Computed values

Crystal  Symmetry  System  Functional  Remark  Result
Al$_{3}$ScO$_{6}$  Cm, #8  (100) plane strained biaxially by +3.6%  r2SCAN meta-GGA  doubtful  m$_{h}$* (harmonic average over directions) 3.877 m_0; strain energy per atom 25.10 meV per atom
CuFeZr2F11  C2/m  -  r2SCAN meta-GGA  -  largest single-site spin moment (m$_{max}$) 3.730 Bohr magnetons